First-principles data

ωB97X-D3(BJ) predicts that the transition state (MoF6 + Si(OH)(NH2)3 → Mo(OSi(NH2)3)F5 + HF, gas phase) (singlet path; second reactant: a molecular model of a silanol on nitride; surface modeled: silicon nitride) has a forming H–F bond length of 1.11 Å and a Mayer bond order (MBO) of the H–F bond being formed of 0.55.

ωB97X-V predicts that the first-order saddle point on the gas-phase protolysis pathway from MoF6 + HCOOH to Mo(HCOO)F5 + HF (singlet-state reaction) has a forming H–F bond length of 0.96 Å and a Mayer bond order (MBO) of the H–F bond being formed of 0.88.

ωB97X-D3(BJ) predicts that the transition state of the gas-phase reaction HF + cyclo[OSiH2OSiH2OSiH2] → HOSiH2OSiH2OSiH2F (singlet path; second reactant: a molecular model of a siloxane ring of three Si; surface modeled: silica) has a H-F distance (breaking bond) of 1.29 Å, a H-F Mayer bond order (breaking bond) of 0.34, a Si-O distance (breaking bond) of 1.81 Å, a Si-O Mayer bond order (breaking bond) of 0.73, a forming H–O bond length of 1.10 Å and a Mayer bond order (MBO) of the H–O bond being formed of 0.59.

ωB97X-D3(BJ) predicts that the transition state for protolytic elimination of HF from WF6 + (CH3)3CNH2 to form W((CH3)3CNH)F5 in the gas phase (singlet-state reaction) has a forming H–F bond length of 1.02 Å and a Mayer bond order (MBO) of the H–F bond being formed of 0.72.

ωB97X-D3(BJ) predicts that the complex formed between HF and Si(NH2)4 in the gas phase before they react to yield NH3 and SiF(NH2)3 (singlet; second reactant: a molecular model of an amino group; surface modeled: silicon nitride) has a H–F separation for the bond that undergoes scission in the reaction of 0.98 Å, a H-F Mayer bond order (bond broken by the reaction) of 0.83, a Si–N separation for the bond that undergoes scission in the reaction of 1.76 Å, a Si-N Mayer bond order (bond broken by the reaction) of 1.03, a H-N bond distance (bond that forms during the reaction) of 1.62 Å and a Mayer bond order of the H–N bond formed in the reaction of 0.18.

ωB97X-D3(BJ) predicts that the transition state of the gas-phase protolysis NbF5 + (CH3)3CNH2 → Nb((CH3)3CNH)F4 + HF (singlet path) has a forming H–F bond length of 0.94 Å and a Mayer bond order (MBO) of the H–F bond being formed of 0.90.

ωB97X-D3(BJ) gives the reactant complex of the gas-phase reaction HF + Si(OH)3(Si(OH)3) → SiH(OH)3 + SiF(OH)3 (singlet; second reactant: a molecular model of an oxygen vacancy, which is an Si-Si bond; surface modeled: silica) a H–F separation for the bond that undergoes scission in the reaction of 0.96 Å, a H-F Mayer bond order (bond broken by the reaction) of 0.88, a Si–Si distance (breaking bond) of 2.33 Å, a Mayer bond order of the Si-Si bond cleaved in the reaction of 0.87, a H-Si bond distance (bond that forms during the reaction) of 2.84 Å and a Mayer bond order of the H–Si bond formed in the reaction of 0.00.

ωB97X-D3(BJ) gives the first-order saddle point on the gas-phase protolysis pathway from ZrF4 + HCOOH to Zr(HCOO)F3 + HF (singlet-state reaction) a forming H–F bond length of 0.99 Å and a Mayer bond order (MBO) of the H–F bond being formed of 0.79.

ωB97X-D3(BJ) predicts that the first-order saddle point on the gas-phase protolysis pathway from IrF6 + HCOOH to Ir(HCOO)F5 + HF (quartet path) has a forming H–F bond length of 0.94 Å and a Mayer bond order (MBO) of the H–F bond being formed of 0.91.

ωB97X-D3(BJ) gives the reactant complex of the gas-phase reaction MoOF4 + HOSiH2OSiH2OH → MoO(OSiH2OSiH2OH)F3 + HF (singlet; second reactant: a molecular model of a pair of neighbouring silanols; surface modeled: silica) a H-F bond distance (bond that forms during the reaction) of 2.65 Å and a Mayer bond order of the H–F bond formed in the reaction of 0.00.

ωB97X-D3(BJ) gives the gas-phase abstraction IrF6 + H → IrF5 + HF a H-F distance (new bond, second product) of 0.93 Å and a Mayer bond order of the second product's new hydrogen–fluorine bond of 0.97.

ωB97X-D3(BJ) gives the product complex of the gas-phase protolysis MoF6 + (CH3)2NNH2 → Mo(CH3N(CH3)NH)F5 + HF (spin multiplicity 1) a H-F bond distance (bond that forms during the reaction) of 0.95 Å and a Mayer bond order of the H–F bond formed in the reaction of 0.89.

ωB97X-D3(BJ) gives the transition state of the gas-phase silylation AlF3 + SiHCl3 → Al(SiCl3)F2 + HF (singlet path) a forming H–F bond length of 1.03 Å and a Mayer bond order (MBO) of the H–F bond being formed of 0.65.

ωB97X-D3(BJ) gives the pre-reactive complex in the gas-phase reaction of IrF6 with (CH3)3CNH2 forming Ir((CH3)3CNH)F5 and HF (spin-3/2 state) a H-F bond distance (bond that forms during the reaction) of 1.60 Å and a Mayer bond order of the H–F bond formed in the reaction of 0.13.

ωB97X-D3(BJ) predicts that the post-reactive complex for InF3 + SiH4 → In(SiH3)F2 + HF (silylation, gas phase) (spin multiplicity 1) has a H-F bond distance (bond that forms during the reaction) of 1.00 Å and a Mayer bond order of the H–F bond formed in the reaction of 0.74.

ωB97X-D3(BJ) predicts that the gas-phase reaction HF + Si(OCH3)(OSiH3)3 → Si(OH)(OSiH3)3 + CH3F (second reactant: a molecular model of a methoxy group; surface modeled: silica) has a d(H-F) for the reacting bond of reactant 1 of 0.93 Å, a Mayer bond order of the reacting H-F bond in the first reactant of 0.97, a R_C–O (reacting bond in reactant 2) of 1.42 Å, a Mayer bond order of the reacting C-O bond in the second reactant of 0.87 and a Hirshfeld atomic charge q(C) in the second reactant of -0.02 e.

ωB97X-D3(BJ) predicts that the gas-phase reaction HF + SiH3OSiOSiH3 → SiHF(OSiH3)2 (second reactant: a molecular model of a twofold Si, which is a silylene; surface modeled: silica) has a d(H-F) for the reacting bond of reactant 1 of 0.93 Å and a Mayer bond order of the reacting H-F bond in the first reactant of 0.97.

ωB97X-D3(BJ) gives the transition state of the gas-phase reaction MoOF4 + Si(OOH)(OSiH3)3 → MoO(OOSi(OSiH3)3)F3 + HF (singlet path; second reactant: a molecular model of a hydroperoxide; surface modeled: silica) (remark: another of the model's groups binds in the highest saddle, which may lie too low) a forming H–F bond length of 1.19 Å and a Mayer bond order (MBO) of the H–F bond being formed of 0.43.

ωB97X-D3(BJ) gives the gas-phase protolysis RhF6 + HI → RhF5I + HF a H-F distance (new bond, second product) of 0.93 Å and a Mayer bond order of the second product's new hydrogen–fluorine bond of 0.97.

ωB97X-D3(BJ) gives the gas-phase reaction MoOF4 + SiF(OH)(OSiH3)2 → MoO(OSiF(OSiH3)2)F3 + HF (second reactant: a molecular model of a silanol beside a fluoride; surface modeled: silica) a H-F distance (new bond, second product) of 0.93 Å and a Mayer bond order of the second product's new hydrogen–fluorine bond of 0.97.

ωB97X-D3(BJ) gives the reactant complex for MoOF4(g) + Si(NH2)4(g) → MoO(NHSi(NH2)3)F3(g) + HF(g) (singlet; second reactant: a molecular model of an amino group; surface modeled: silicon nitride) a H-F bond distance (bond that forms during the reaction) of 2.52 Å and a Mayer bond order of the H–F bond formed in the reaction of 0.00.

ωB97X-D3(BJ) gives the transition state of the gas-phase silylation WF6 + SiH4 → W(SiH3)F5 + HF (singlet path) a forming H–F bond length of 1.14 Å and a Mayer bond order (MBO) of the H–F bond being formed of 0.46.

ωB97X-D3(BJ) gives the transition state of the gas-phase silylation TaF5 + SiHCl3 → Ta(SiCl3)F4 + HF (singlet path) a forming H–F bond length of 1.07 Å and a Mayer bond order (MBO) of the H–F bond being formed of 0.58.

ωB97X-D3(BJ) predicts that the transition state for protolytic elimination of HF from MoF6 + (CH3)3CNH2 to form Mo((CH3)3CNH)F5 in the gas phase (singlet-state reaction) has a forming H–F bond length of 1.03 Å and a Mayer bond order (MBO) of the H–F bond being formed of 0.70.

ωB97X-D3(BJ) gives the encounter complex in the gas-phase protolytic reaction of MoO2F2 with N2H4 yielding MoO2(NH2NH)F and HF (spin multiplicity 1) a H-F bond distance (bond that forms during the reaction) of 2.60 Å and a Mayer bond order of the H–F bond formed in the reaction of 0.00.

ωB97X-D3(BJ) predicts that the reactant complex for MoOF4(g) + Si(OH)(OSiH3)3(g) → MoO(OSi(OSiH3)3)F3(g) + HF(g) (singlet; second reactant: a molecular model of a lone silanol; surface modeled: silica) has a H-F bond distance (bond that forms during the reaction) of 2.56 Å and a Mayer bond order of the H–F bond formed in the reaction of 0.00.

ωB97X-D3(BJ) predicts that the transition state of the gas-phase reaction MoOF4 + Si(OH)(OSiH3)3 → MoO(OSi(OSiH3)3)F3 + HF (singlet path; second reactant: a molecular model of a lone silanol; surface modeled: silica) has a forming H–F bond length of 1.21 Å and a Mayer bond order (MBO) of the H–F bond being formed of 0.42.

ωB97X-D3(BJ) predicts that the gas-phase reaction MoOF4 + Si(OH)2(OSiH3)2 → MoO(OSi(OH)(OSiH3)2)F3 + HF (second reactant: a molecular model of a geminal silanol; surface modeled: silica) has a H-F distance (new bond, second product) of 0.93 Å and a Mayer bond order of the second product's new hydrogen–fluorine bond of 0.97.

ωB97X-D3(BJ) predicts that the transition state of the gas-phase silylation ZrF4 + SiH4 → Zr(SiH3)F3 + HF (singlet path) has a forming H–F bond length of 1.06 Å and a Mayer bond order (MBO) of the H–F bond being formed of 0.60.

ωB97X-D3(BJ) gives the pre-reactive complex in the gas-phase reaction of NbF5 with (CH3)3CNH2 forming Nb((CH3)3CNH)F4 and HF (spin multiplicity 1) a H-F bond distance (bond that forms during the reaction) of 2.54 Å and a Mayer bond order of the H–F bond formed in the reaction of 0.00.

ωB97X-D3(BJ) predicts that the reactant complex of the gas-phase protolysis IrF6 + HN(CH3)2 → Ir(N(CH3)2)F5 + HF (quartet) has a H-F bond distance (bond that forms during the reaction) of 1.54 Å and a Mayer bond order of the H–F bond formed in the reaction of 0.17.

ωB97X-D3(BJ) predicts that the first-order saddle point on the gas-phase protolysis pathway from SiF4 + N2H4 to SiF3NHNH2 + HF (singlet-state reaction) has a forming H–F bond length of 1.14 Å and a Mayer bond order (MBO) of the H–F bond being formed of 0.51.